Relaxed structures from a DFT study of the reaction AlMe2(OiPr) → AlMe(OiPr)* + Me* (dissociative adsorption) on bare amorphous InGaZnO4

They can include metastable forms, forms that only their symmetry keeps from distorting, and reference structures, such as a clean host or a free molecule. Many lattices were held, and may come from another functional. Learned potentials proposed many of the starting structures, and made any amorphous part.

A slab (1 Al, 5 C, 12 Ga, 19 H, 12 In, 52 O and 12 Zn atoms), relaxed in r2SCAN+rVV10 with the first 49 atoms held:
113
Lattice="10.829 0 0 0.3179 10.7511 0 0 0 30" pbc="T T F"
H 6.159 1.301 6.038
H 9.985 6.903 6
O 6.706 1.677 6.732
H 1.831 8.44 6.737
O 10.09 6.826 6.95
O 8.868 9.608 7.05
H 6.772 5.285 7.134
O 2.513 8.651 7.381
H 3.297 10.146 7.561
Zn 3.717 7.121 7.902
Zn 6.086 3.032 8.03
O 6.423 4.947 7.963
O 2.601 5.678 8.016
In 7.698 0.346 8.124
Zn 0.766 6.134 8.088
Ga 9.493 8.29 8.071
O 3.888 10.652 8.162
O 5.386 7.717 8.442
O 4.489 2.702 9.114
O 0.259 7.92 9.051
O 1.716 3.176 9.243
Zn 1.709 9.127 9.236
Ga 4.83 9.322 9.173
O 7.258 2.042 9.269
In 2.622 1.39 9.402
H 9.552 5.044 9.396
O 10.501 5.272 9.447
O 6.345 10.305 9.376
O 8.415 7.617 9.45
In 3.377 4.463 9.578
In 6.727 6.307 9.645
O 9.246 10.389 9.787
O 0.994 0.127 9.881
O 3.435 8.629 10.243
In 5.629 1.426 10.6
O 8.09 4.944 10.619
O 4.987 5.459 10.582
Ga 10.218 0.599 10.681
O 9.913 2.411 10.734
Zn 8.079 2.971 10.749
In 10.23 7.105 10.838
In 7.68 9.351 10.783
In 0.573 3.853 10.89
O 3.678 0.929 11.12
O 2.184 5.177 11.183
Zn 4.381 7.154 11.381
O 6.287 7.765 11.385
O 6.467 2.804 11.964
Zn 2.419 8.977 11.968
O 0.572 8.478 11.93
O 6.562 0.075 11.967
O 10.428 5.539 12.209
Zn 5.713 4.578 12.29
O 1.533 2.491 12.421
Ga 8.692 4.994 12.44
O 8.767 8.307 12.354
O 9.995 0.333 12.532
Ga 2.944 1.267 12.817
O 3.204 7.3 12.904
Ga 10.214 9.312 13.083
In 2.384 5.356 13.229
O 7.164 5.696 13.191
Ga 7.099 7.555 13.194
O 9.006 3.376 13.289
O 2.877 10.25 13.296
In 6.48 1.251 13.602
In 10.702 2.049 13.648
O 4.301 4.6 13.626
O 4.4 1.705 13.882
O 5.728 8.519 14.175
Zn 3.847 8.488 14.33
O 1.232 4.633 14.795
Ga 4.735 3.299 14.863
O 8.074 7.809 14.925
O 10.727 9.562 14.85
O 1.462 1.48 14.994
O 6.57 2.892 14.98
Zn 1.873 10.376 15.016
O 7.68 10.686 14.973
Ga 8.325 3.33 15.055
O 9.499 1.952 15.427
Ga 6.873 9.129 15.493
Zn 9.149 0.117 15.727
O 2.514 8.694 15.678
H 4.545 10.676 15.748
O 8.934 4.869 15.823
Zn 0.831 7.995 15.783
In 2.001 3.049 16.236
Ga 10.807 4.99 16.184
Ga 8.583 6.651 16.267
O 3.954 3.341 16.466
O 10.483 6.795 16.456
C 4.154 0.072 16.835
H 9.371 9.269 16.92
H 6.177 0.766 16.959
H 3.718 1.064 16.975
O 6.396 9.462 17.294
H 3.835 10.046 17.264
O 0.579 3.838 17.409
C 5.516 0.06 17.479
O 7.667 7.107 17.695
H 8.439 0.073 17.757
C 9.186 9.813 17.865
H 10.125 9.869 18.419
Al 7.62 8.64 18.487
C 5.449 0.425 18.943
H 5.017 1.426 19.02
H 6.436 0.454 19.408
H 5.14 10.476 19.501
C 7.159 8.582 20.378
H 6.101 8.343 20.533
H 7.73 7.77 20.843
H 7.376 9.494 20.94

A slab (1 Al, 5 C, 12 Ga, 19 H, 12 In, 52 O and 12 Zn atoms), relaxed in r2SCAN+rVV10 with the first 49 atoms held:
113
Lattice="10.829 0 0 0.3179 10.7511 0 0 0 30" pbc="T T F"
H 6.159 1.301 6.038
H 9.985 6.903 6
O 6.706 1.677 6.732
H 1.831 8.44 6.737
O 10.09 6.826 6.95
O 8.868 9.608 7.05
H 6.772 5.285 7.134
O 2.513 8.651 7.381
H 3.297 10.146 7.561
Zn 3.717 7.121 7.902
Zn 6.086 3.032 8.03
O 6.423 4.947 7.963
O 2.601 5.678 8.016
In 7.698 0.346 8.124
Zn 0.766 6.134 8.088
Ga 9.493 8.29 8.071
O 3.888 10.652 8.162
O 5.386 7.717 8.442
O 4.489 2.702 9.114
O 0.259 7.92 9.051
O 1.716 3.176 9.243
Zn 1.709 9.127 9.236
Ga 4.83 9.322 9.173
O 7.258 2.042 9.269
In 2.622 1.39 9.402
H 9.552 5.044 9.396
O 10.501 5.272 9.447
O 6.345 10.305 9.376
O 8.415 7.617 9.45
In 3.377 4.463 9.578
In 6.727 6.307 9.645
O 9.246 10.389 9.787
O 0.994 0.127 9.881
O 3.435 8.629 10.243
In 5.629 1.426 10.6
O 8.09 4.944 10.619
O 4.987 5.459 10.582
Ga 10.218 0.599 10.681
O 9.913 2.411 10.734
Zn 8.079 2.971 10.749
In 10.23 7.105 10.838
In 7.68 9.351 10.783
In 0.573 3.853 10.89
O 3.678 0.929 11.12
O 2.184 5.177 11.183
Zn 4.381 7.154 11.381
O 6.287 7.765 11.385
O 6.467 2.804 11.964
Zn 2.419 8.977 11.968
O 0.567 8.481 11.931
O 6.563 0.076 11.964
O 10.427 5.539 12.208
Zn 5.712 4.577 12.294
O 1.528 2.48 12.417
Ga 8.695 4.986 12.441
O 8.76 8.309 12.364
O 9.99 0.325 12.52
Ga 2.95 1.268 12.827
O 3.217 7.305 12.91
Ga 10.211 9.316 13.099
In 2.395 5.362 13.229
O 7.167 5.692 13.193
Ga 7.098 7.546 13.18
O 9.009 3.367 13.281
O 2.893 10.243 13.297
In 6.519 1.268 13.591
In 10.698 2.012 13.645
O 4.307 4.597 13.635
O 4.426 1.704 13.869
O 5.752 8.536 14.175
Zn 3.858 8.511 14.327
O 1.258 4.649 14.806
O 10.741 9.564 14.849
Ga 4.751 3.288 14.864
O 8.083 7.79 14.936
O 1.504 1.476 14.969
O 6.589 2.904 14.986
Zn 1.848 10.364 14.999
O 7.753 10.732 14.958
Ga 8.355 3.308 15.055
O 9.52 1.93 15.414
Ga 6.951 9.185 15.421
O 2.528 8.693 15.688
H 4.685 10.642 15.676
O 8.962 4.856 15.825
Zn 0.817 8.021 15.765
Zn 9.168 0.13 15.994
In 2.009 3.039 16.221
Ga 10.838 4.993 16.193
Ga 8.617 6.634 16.244
O 3.968 3.298 16.47
O 10.5 6.797 16.476
C 4.251 0.044 16.757
H 3.801 1.033 16.864
H 6.263 0.764 16.971
H 3.918 10.017 17.164
O 6.501 9.463 17.283
O 0.61 3.843 17.419
C 5.58 0.06 17.461
H 9.292 8.934 17.614
O 7.743 7.039 17.737
C 9.408 10.018 17.796
H 8.57 10.487 18.328
H 10.283 10.11 18.444
Al 7.459 8.518 18.496
C 5.433 0.42 18.919
H 4.983 1.415 18.966
H 6.39 0.471 19.442
H 5.096 10.47 19.443
C 7.224 8.644 20.409
H 6.174 8.492 20.682
H 7.794 7.836 20.878
H 7.547 9.584 20.86

A slab (1 Al, 5 C, 12 Ga, 19 H, 12 In, 52 O and 12 Zn atoms), relaxed in r2SCAN+rVV10 with the first 49 atoms held:
113
Lattice="10.829 0 0 0.3179 10.7511 0 0 0 30" pbc="T T F"
H 6.159 1.301 6.038
H 9.985 6.903 6
O 6.706 1.677 6.732
H 1.831 8.44 6.737
O 10.09 6.826 6.95
O 8.868 9.608 7.05
H 6.772 5.285 7.134
O 2.513 8.651 7.381
H 3.297 10.146 7.561
Zn 3.717 7.121 7.902
Zn 6.086 3.032 8.03
O 6.423 4.947 7.963
O 2.601 5.678 8.016
In 7.698 0.346 8.124
Zn 0.766 6.134 8.088
Ga 9.493 8.29 8.071
O 3.888 10.652 8.162
O 5.386 7.717 8.442
O 4.489 2.702 9.114
O 0.259 7.92 9.051
O 1.716 3.176 9.243
Zn 1.709 9.127 9.236
Ga 4.83 9.322 9.173
O 7.258 2.042 9.269
In 2.622 1.39 9.402
H 9.552 5.044 9.396
O 10.501 5.272 9.447
O 6.345 10.305 9.376
O 8.415 7.617 9.45
In 3.377 4.463 9.578
In 6.727 6.307 9.645
O 9.246 10.389 9.787
O 0.994 0.127 9.881
O 3.435 8.629 10.243
In 5.629 1.426 10.6
O 8.09 4.944 10.619
O 4.987 5.459 10.582
Ga 10.218 0.599 10.681
O 9.913 2.411 10.734
Zn 8.079 2.971 10.749
In 10.23 7.105 10.838
In 7.68 9.351 10.783
In 0.573 3.853 10.89
O 3.678 0.929 11.12
O 2.184 5.177 11.183
Zn 4.381 7.154 11.381
O 6.287 7.765 11.385
O 6.467 2.804 11.964
Zn 2.419 8.977 11.968
O 6.554 0.061 12.006
O 0.602 8.43 11.98
O 10.436 5.527 12.201
O 8.819 8.296 12.214
Zn 5.681 4.549 12.292
O 1.503 2.464 12.424
Ga 8.701 4.979 12.429
O 9.981 0.297 12.525
Ga 2.937 1.27 12.815
O 3.239 7.315 12.924
Ga 7.122 7.489 13.1
Ga 10.218 9.272 13.105
In 2.365 5.391 13.235
O 7.15 5.641 13.171
O 9.038 3.408 13.334
O 2.897 10.246 13.299
O 4.263 4.574 13.616
In 6.457 1.209 13.663
In 10.664 1.997 13.658
O 4.387 1.688 13.901
O 5.798 8.355 14.263
Zn 3.893 8.491 14.36
O 8.344 7.778 14.576
O 1.235 4.716 14.847
Ga 4.72 3.289 14.866
O 10.701 9.601 14.879
O 1.44 1.505 15.002
O 6.568 2.914 14.953
Zn 1.899 10.402 15.018
Ga 8.318 3.375 15.077
O 7.56 10.672 15.176
O 9.432 1.937 15.422
Ga 7.088 8.956 15.431
O 2.554 8.743 15.713
Zn 9.076 0.12 15.901
O 8.883 4.948 15.911
Zn 0.823 8.119 15.872
Ga 8.687 6.807 16.086
In 1.997 3.067 16.245
Ga 10.802 5.029 16.225
O 3.945 3.342 16.469
O 10.5 6.848 16.537
O 7.576 8.019 17.006
H 0.555 0.638 17.262
O 0.537 3.823 17.409
O 9.408 10.074 17.695
H 9.44 2.065 17.953
H 5.951 0.1 18.057
H 1.219 9.85 18.113
C 0.487 0.107 18.223
Al 8.079 9.021 18.455
C 9.87 0.075 18.671
H 1.107 0.651 18.942
C 9.297 1.466 18.858
C 6.515 10.138 18.856
H 5.621 9.525 19.027
H 8.234 1.418 19.103
H 9.863 7.396 19.399
H 10.125 10.265 19.614
H 9.819 1.984 19.667
C 8.907 7.806 19.749
H 6.652 10.738 19.763
H 8.252 6.949 19.954
H 9.103 8.271 20.722

A slab (1 Al, 5 C, 12 Ga, 19 H, 12 In, 52 O and 12 Zn atoms), relaxed in r2SCAN+rVV10 with the first 49 atoms held:
113
Lattice="10.829 0 0 0.3179 10.7511 0 0 0 30" pbc="T T F"
H 6.159 1.301 6.038
H 9.985 6.903 6
O 6.706 1.677 6.732
H 1.831 8.44 6.737
O 10.09 6.826 6.95
O 8.868 9.608 7.05
H 6.772 5.285 7.134
O 2.513 8.651 7.381
H 3.297 10.146 7.561
Zn 3.717 7.121 7.902
Zn 6.086 3.032 8.03
O 6.423 4.947 7.963
O 2.601 5.678 8.016
In 7.698 0.346 8.124
Zn 0.766 6.134 8.088
Ga 9.493 8.29 8.071
O 3.888 10.652 8.162
O 5.386 7.717 8.442
O 4.489 2.702 9.114
O 0.259 7.92 9.051
O 1.716 3.176 9.243
Zn 1.709 9.127 9.236
Ga 4.83 9.322 9.173
O 7.258 2.042 9.269
In 2.622 1.39 9.402
H 9.552 5.044 9.396
O 10.501 5.272 9.447
O 6.345 10.305 9.376
O 8.415 7.617 9.45
In 3.377 4.463 9.578
In 6.727 6.307 9.645
O 9.246 10.389 9.787
O 0.994 0.127 9.881
O 3.435 8.629 10.243
In 5.629 1.426 10.6
O 8.09 4.944 10.619
O 4.987 5.459 10.582
Ga 10.218 0.599 10.681
O 9.913 2.411 10.734
Zn 8.079 2.971 10.749
In 10.23 7.105 10.838
In 7.68 9.351 10.783
In 0.573 3.853 10.89
O 3.678 0.929 11.12
O 2.184 5.177 11.183
Zn 4.381 7.154 11.381
O 6.287 7.765 11.385
O 6.467 2.804 11.964
Zn 2.419 8.977 11.968
O 6.553 0.06 12.012
O 0.601 8.433 11.976
O 10.436 5.527 12.201
O 8.819 8.295 12.213
Zn 5.68 4.548 12.293
O 1.499 2.467 12.445
Ga 8.701 4.979 12.43
O 9.978 0.299 12.524
Ga 2.937 1.271 12.809
O 3.233 7.313 12.919
Ga 7.121 7.491 13.098
Ga 10.219 9.274 13.103
In 2.356 5.389 13.235
O 7.15 5.643 13.172
O 9.038 3.408 13.335
O 2.878 10.257 13.297
O 4.256 4.574 13.612
In 6.455 1.202 13.674
In 10.655 1.992 13.674
O 4.38 1.683 13.904
O 5.786 8.358 14.25
Zn 3.882 8.473 14.366
O 8.333 7.791 14.578
O 1.221 4.718 14.841
O 6.555 2.917 14.946
Ga 4.709 3.288 14.863
O 10.7 9.608 14.874
Zn 1.892 10.405 15.014
O 1.398 1.503 15.059
Ga 8.305 3.373 15.073
O 7.548 10.67 15.206
O 9.392 1.92 15.417
Ga 7.064 8.955 15.431
O 2.543 8.74 15.705
Zn 9.075 0.106 15.928
O 8.87 4.945 15.906
Zn 0.798 8.139 15.896
Ga 8.653 6.8 16.081
Ga 10.789 5.048 16.216
In 1.987 3.087 16.256
O 3.937 3.354 16.467
O 10.466 6.858 16.533
O 7.508 7.985 16.999
H 0.12 1.172 17.413
O 0.548 3.88 17.423
O 9.463 9.925 17.668
H 1.395 9.608 17.782
H 6.009 0.091 17.984
C 10.466 1.083 18.395
H 9.595 1.742 18.388
Al 8.069 8.964 18.438
C 0.792 9.482 18.694
C 10.414 10.398 18.668
H 0.491 8.437 18.794
C 6.638 10.238 18.847
H 0.335 1.461 19.146
H 5.741 9.739 19.232
H 9.417 6.912 19.285
H 1.451 9.73 19.531
H 6.628 0.207 19.616
H 9.908 10.342 19.643
C 8.765 7.671 19.738
H 7.933 7.127 20.201
H 9.338 8.112 20.561

A slab (1 Al, 5 C, 12 Ga, 19 H, 12 In, 52 O and 12 Zn atoms), relaxed in r2SCAN+rVV10 with the first 49 atoms held:
113
Lattice="10.829 0 0 0.3179 10.7511 0 0 0 30" pbc="T T F"
H 6.159 1.301 6.038
H 9.985 6.903 6
O 6.706 1.677 6.732
H 1.831 8.44 6.737
O 10.09 6.826 6.95
O 8.868 9.608 7.05
H 6.772 5.285 7.134
O 2.513 8.651 7.381
H 3.297 10.146 7.561
Zn 3.717 7.121 7.902
Zn 6.086 3.032 8.03
O 6.423 4.947 7.963
O 2.601 5.678 8.016
In 7.698 0.346 8.124
Zn 0.766 6.134 8.088
Ga 9.493 8.29 8.071
O 3.888 10.652 8.162
O 5.386 7.717 8.442
O 4.489 2.702 9.114
O 0.259 7.92 9.051
O 1.716 3.176 9.243
Zn 1.709 9.127 9.236
Ga 4.83 9.322 9.173
O 7.258 2.042 9.269
In 2.622 1.39 9.402
H 9.552 5.044 9.396
O 10.501 5.272 9.447
O 6.345 10.305 9.376
O 8.415 7.617 9.45
In 3.377 4.463 9.578
In 6.727 6.307 9.645
O 9.246 10.389 9.787
O 0.994 0.127 9.881
O 3.435 8.629 10.243
In 5.629 1.426 10.6
O 8.09 4.944 10.619
O 4.987 5.459 10.582
Ga 10.218 0.599 10.681
O 9.913 2.411 10.734
Zn 8.079 2.971 10.749
In 10.23 7.105 10.838
In 7.68 9.351 10.783
In 0.573 3.853 10.89
O 3.678 0.929 11.12
O 2.184 5.177 11.183
Zn 4.381 7.154 11.381
O 6.287 7.765 11.385
O 6.467 2.804 11.964
Zn 2.419 8.977 11.968
O 6.551 0.062 12.003
O 0.603 8.441 11.952
O 10.435 5.528 12.202
O 8.818 8.296 12.217
Zn 5.677 4.55 12.292
O 1.506 2.467 12.438
Ga 8.699 4.982 12.431
O 9.98 0.307 12.527
Ga 2.941 1.268 12.814
O 3.236 7.315 12.926
Ga 7.117 7.489 13.108
Ga 10.225 9.274 13.085
In 2.359 5.386 13.24
O 7.144 5.641 13.167
O 9.033 3.413 13.34
O 2.9 10.246 13.301
O 4.26 4.576 13.616
In 6.458 1.222 13.655
In 10.664 2.011 13.669
O 4.385 1.69 13.904
O 5.8 8.355 14.282
Zn 3.893 8.493 14.362
O 8.335 7.763 14.584
O 1.225 4.701 14.848
O 10.722 9.583 14.848
Ga 4.716 3.292 14.869
O 1.417 1.494 15.034
O 6.564 2.921 14.953
Zn 1.9 10.399 15.019
Ga 8.314 3.385 15.088
O 7.569 10.671 15.142
O 9.428 1.95 15.434
Ga 7.099 8.96 15.443
O 2.56 8.748 15.723
Zn 9.089 0.107 15.813
O 8.88 4.958 15.925
Zn 0.825 8.129 15.903
Ga 8.704 6.824 16.108
Ga 10.799 5.02 16.238
In 1.992 3.061 16.258
O 3.939 3.355 16.47
O 10.515 6.84 16.556
O 7.661 8.092 17.033
O 0.534 3.816 17.425
H 10.778 0.769 17.548
O 9.643 10.055 17.586
H 6.287 0.351 17.831
H 1.409 9.381 18.05
C 10.33 0.094 18.296
Al 8.243 9.162 18.422
C 6.744 10.408 18.672
C 0.897 9.934 18.848
H 5.795 9.875 18.805
H 8.886 1.569 18.924
C 9.682 0.96 19.357
H 1.659 10.523 19.366
H 9.707 7.306 19.486
H 6.55 0.288 19.56
H 0.476 9.215 19.554
H 10.424 1.635 19.79
C 8.896 7.963 19.825
H 9.262 0.347 20.161
H 8.086 7.312 20.175
H 9.269 8.487 20.713

A slab (1 Al, 5 C, 12 Ga, 19 H, 12 In, 52 O and 12 Zn atoms), relaxed in r2SCAN+rVV10 with the first 49 atoms held:
113
Lattice="10.829 0 0 0.3179 10.7511 0 0 0 30" pbc="T T F"
H 6.159 1.301 6.038
H 9.985 6.903 6
O 6.706 1.677 6.732
H 1.832 8.44 6.737
O 10.09 6.826 6.95
O 8.868 9.608 7.05
H 6.772 5.285 7.134
O 2.513 8.651 7.381
H 3.297 10.146 7.561
Zn 3.717 7.121 7.902
Zn 6.086 3.032 8.03
O 6.423 4.947 7.963
O 2.601 5.678 8.016
In 7.698 0.346 8.124
Zn 0.766 6.134 8.088
Ga 9.493 8.29 8.071
O 3.888 10.652 8.162
O 5.386 7.717 8.442
O 4.489 2.702 9.114
O 0.259 7.92 9.051
O 1.716 3.176 9.243
Zn 1.709 9.127 9.236
Ga 4.83 9.322 9.173
O 7.258 2.042 9.269
In 2.622 1.39 9.402
H 9.552 5.044 9.396
O 10.501 5.272 9.447
O 8.415 7.617 9.45
O 6.345 10.305 9.376
In 3.377 4.463 9.578
In 6.727 6.307 9.645
O 9.246 10.39 9.787
O 0.994 0.127 9.881
O 3.435 8.628 10.243
In 5.629 1.426 10.6
O 8.09 4.944 10.619
O 4.987 5.459 10.582
Ga 10.218 0.599 10.681
O 9.913 2.411 10.734
Zn 8.079 2.971 10.749
In 10.23 7.105 10.838
In 7.68 9.351 10.783
In 0.573 3.853 10.89
O 3.678 0.929 11.12
O 2.184 5.177 11.183
Zn 4.381 7.154 11.381
O 6.286 7.765 11.385
O 6.467 2.804 11.964
Zn 2.419 8.978 11.968
O 6.543 0.062 11.98
O 0.598 8.44 11.971
O 10.436 5.527 12.204
O 8.816 8.288 12.228
Zn 5.707 4.569 12.296
O 1.522 2.479 12.435
Ga 8.696 4.996 12.431
O 9.989 0.307 12.536
Ga 2.941 1.261 12.812
O 3.216 7.303 12.914
Ga 7.111 7.547 13.149
Ga 10.207 9.273 13.092
In 2.368 5.37 13.231
O 7.164 5.68 13.188
O 9.022 3.395 13.304
O 2.881 10.247 13.304
In 6.454 1.193 13.645
O 4.275 4.574 13.614
In 10.681 2.029 13.652
O 4.383 1.674 13.908
O 5.754 8.382 14.254
Zn 3.873 8.474 14.351
O 8.272 7.881 14.651
O 1.224 4.687 14.83
Ga 4.717 3.283 14.857
O 10.732 9.578 14.867
O 1.426 1.491 15.027
O 6.559 2.89 14.961
Ga 8.307 3.359 15.047
Zn 1.903 10.396 15.033
O 7.625 10.605 15.022
O 9.456 1.958 15.432
Ga 6.898 8.98 15.589
Zn 9.094 0.107 15.655
O 2.542 8.721 15.709
Zn 0.846 8.035 15.812
O 8.893 4.918 15.856
Ga 8.63 6.761 16.043
Ga 10.786 5.019 16.207
H 4.771 0.503 16.303
In 1.977 3.061 16.254
O 3.933 3.325 16.46
O 10.467 6.84 16.487
O 7.43 7.66 17.074
H 9.584 9.441 17.202
O 6.082 9.696 17.212
C 5.031 0.191 17.326
H 6.756 1.489 17.355
O 0.554 3.865 17.427
H 3.493 9.876 17.626
H 8.485 0.276 17.715
C 5.882 1.265 17.97
C 9.047 9.99 18.003
H 5.3 2.184 18.059
C 4.077 10.667 18.105
H 3.157 0.829 18.171
Al 7.344 8.94 18.327
H 9.78 10.081 18.811
H 6.209 0.952 18.968
H 4.318 10.356 19.127
H 5.837 7.944 20.133
C 6.763 8.528 20.134
H 7.511 7.945 20.682
H 6.577 9.431 20.727

A slab (1 Al, 5 C, 12 Ga, 19 H, 12 In, 52 O and 12 Zn atoms), relaxed in r2SCAN+rVV10 with the first 49 atoms held:
113
Lattice="10.829 0 0 0.3179 10.7511 0 0 0 30" pbc="T T F"
H 6.159 1.301 6.038
H 9.985 6.903 6
O 6.706 1.677 6.732
H 1.831 8.44 6.737
O 10.09 6.826 6.95
O 8.868 9.608 7.05
H 6.772 5.285 7.134
O 2.513 8.651 7.381
H 3.297 10.146 7.561
Zn 3.717 7.121 7.902
Zn 6.086 3.032 8.03
O 6.423 4.947 7.963
O 2.601 5.678 8.016
In 7.698 0.346 8.124
Zn 0.766 6.134 8.088
Ga 9.493 8.29 8.071
O 3.888 10.652 8.162
O 5.386 7.717 8.442
O 4.489 2.702 9.114
O 0.259 7.92 9.051
O 1.716 3.176 9.243
Zn 1.709 9.127 9.236
Ga 4.83 9.322 9.173
O 7.258 2.042 9.269
In 2.622 1.39 9.402
H 9.552 5.044 9.396
O 10.501 5.272 9.447
O 6.345 10.305 9.376
O 8.415 7.617 9.45
In 3.377 4.463 9.578
In 6.727 6.307 9.645
O 9.246 10.389 9.787
O 0.994 0.127 9.881
O 3.435 8.629 10.243
In 5.629 1.426 10.6
O 8.09 4.944 10.619
O 4.987 5.459 10.582
Ga 10.218 0.599 10.681
O 9.913 2.411 10.734
Zn 8.079 2.971 10.749
In 10.23 7.105 10.838
In 7.68 9.351 10.783
In 0.573 3.853 10.89
O 3.678 0.929 11.12
O 2.184 5.177 11.183
Zn 4.381 7.154 11.381
O 6.287 7.765 11.385
O 6.467 2.804 11.964
Zn 2.419 8.977 11.968
O 6.555 0.061 12.006
O 0.602 8.429 11.983
O 10.435 5.527 12.201
O 8.818 8.297 12.215
Zn 5.68 4.549 12.291
O 1.505 2.466 12.424
Ga 8.7 4.979 12.429
O 9.983 0.297 12.527
Ga 2.939 1.269 12.818
O 3.239 7.313 12.924
Ga 7.123 7.49 13.101
Ga 10.218 9.273 13.108
In 2.366 5.388 13.236
O 7.15 5.641 13.173
O 9.038 3.407 13.333
O 2.901 10.243 13.301
O 4.265 4.573 13.619
In 6.461 1.208 13.665
In 10.667 2.002 13.658
O 4.39 1.685 13.903
O 5.801 8.355 14.264
Zn 3.894 8.493 14.359
O 8.347 7.779 14.577
O 1.236 4.715 14.847
Ga 4.723 3.287 14.868
O 10.702 9.601 14.882
O 1.446 1.504 14.998
O 6.57 2.912 14.957
Zn 1.892 10.399 15.014
Ga 8.32 3.376 15.076
O 7.564 10.672 15.178
O 9.437 1.94 15.423
Ga 7.091 8.956 15.432
O 2.554 8.743 15.713
Zn 9.079 0.124 15.905
O 8.885 4.948 15.911
Zn 0.825 8.115 15.874
Ga 8.689 6.808 16.087
In 1.999 3.063 16.245
Ga 10.803 5.028 16.225
O 3.947 3.342 16.472
O 10.501 6.846 16.543
O 7.579 8.02 17.007
H 0.566 0.625 17.27
O 0.537 3.818 17.407
O 9.407 10.079 17.699
H 5.945 0.1 18.004
H 9.458 2.069 17.95
H 1.214 9.837 18.126
C 0.49 0.097 18.233
Al 8.07 9.032 18.453
C 9.871 0.077 18.676
C 6.502 10.154 18.82
C 9.306 1.472 18.856
H 1.111 0.638 18.953
H 5.607 9.544 18.994
H 8.242 1.432 19.095
H 9.855 7.437 19.431
H 10.117 10.271 19.62
H 6.311 0.022 19.716
H 9.828 1.99 19.666
C 8.886 7.83 19.767
H 8.243 6.961 19.954
H 9.057 8.294 20.745

A slab (1 Al, 5 C, 12 Ga, 19 H, 12 In, 52 O and 12 Zn atoms), relaxed in r2SCAN+rVV10 with the first 49 atoms held:
113
Lattice="10.829 0 0 0.3179 10.7511 0 0 0 30" pbc="T T F"
H 6.159 1.301 6.038
H 9.985 6.903 6
O 6.706 1.677 6.732
H 1.831 8.44 6.737
O 10.09 6.826 6.95
O 8.868 9.608 7.05
H 6.772 5.285 7.134
O 2.513 8.651 7.381
H 3.297 10.146 7.561
Zn 3.717 7.121 7.902
Zn 6.086 3.032 8.03
O 6.423 4.947 7.963
O 2.601 5.678 8.016
In 7.698 0.346 8.124
Zn 0.766 6.134 8.088
Ga 9.493 8.29 8.071
O 3.888 10.652 8.162
O 5.386 7.717 8.442
O 4.489 2.702 9.114
O 0.259 7.92 9.051
O 1.716 3.176 9.243
Zn 1.709 9.127 9.236
Ga 4.83 9.322 9.173
O 7.258 2.042 9.269
In 2.622 1.39 9.402
H 9.552 5.044 9.396
O 10.501 5.272 9.447
O 6.345 10.305 9.376
O 8.415 7.617 9.45
In 3.377 4.463 9.578
In 6.727 6.307 9.645
O 9.246 10.389 9.787
O 0.994 0.127 9.881
O 3.435 8.629 10.243
In 5.629 1.426 10.6
O 8.09 4.944 10.619
O 4.987 5.459 10.582
Ga 10.218 0.599 10.681
O 9.913 2.411 10.734
Zn 8.079 2.971 10.749
In 10.23 7.105 10.838
In 7.68 9.351 10.783
In 0.573 3.853 10.89
O 3.678 0.929 11.12
O 2.184 5.177 11.183
Zn 4.381 7.154 11.381
O 6.287 7.765 11.385
O 6.467 2.804 11.964
Zn 2.419 8.977 11.968
O 0.577 8.478 11.917
O 6.663 0.128 11.967
O 10.425 5.557 12.21
Zn 5.716 4.575 12.292
O 1.507 2.467 12.367
Ga 8.684 5.022 12.441
O 8.767 8.32 12.42
O 9.987 0.329 12.54
Ga 2.894 1.256 12.828
O 3.182 7.312 12.862
Ga 10.253 9.312 13.071
In 2.374 5.392 13.225
O 7.16 5.727 13.188
Ga 7.089 7.59 13.21
O 9.012 3.399 13.267
O 2.773 10.249 13.379
In 6.381 1.206 13.642
In 10.681 2.073 13.623
O 4.278 4.6 13.601
O 5.718 8.726 13.834
O 4.335 1.692 13.909
Zn 3.879 8.574 14.184
O 1.198 4.762 14.798
O 1.443 1.599 14.942
O 6.529 2.909 14.927
Ga 4.694 3.31 14.858
O 10.693 9.585 14.885
Ga 8.284 3.337 15.013
O 7.777 7.829 15.106
Zn 1.922 10.481 15.226
O 7.403 10.704 15.231
Zn 8.946 0.057 15.401
O 9.393 1.885 15.357
Ga 6.463 9.139 15.497
O 2.532 8.402 15.583
O 8.862 4.91 15.737
Zn 0.718 8.009 15.773
Ga 10.71 5.079 16.135
In 1.957 3.153 16.227
Ga 8.391 6.653 16.392
O 3.912 3.43 16.453
O 10.318 6.87 16.478
O 5.082 9.067 16.617
Al 3.455 8.789 17.119
O 2.459 10.308 17.187
H 10.829 1.118 17.386
O 0.477 3.916 17.354
H 2.451 1.47 17.872
H 6.481 6.13 17.953
C 7.422 6.672 18.074
C 1.93 0.543 18.194
H 3.381 6.463 18.165
C 0.442 0.801 18.338
H 7.183 7.69 18.388
C 3.108 7.468 18.511
H 11.097 10.636 18.684
H 2.055 7.42 18.816
H 8.013 6.185 18.852
H 0.246 1.603 19.053
H 3.692 7.655 19.419
H 3.966 10.686 19.358
C 2.579 0.122 19.498
H 2.425 9.963 19.879
H 2.469 0.91 20.246
